Computed values

Calculations on trigonal AcCaLiN₂ in P3m1 with r²SCAN yield an electronic permittivity of 6.25.